[r²SCAN+rVV10] CaYIr4 in F-43m, (1 0 0) surface: surface formation energy = 2.26 J m-2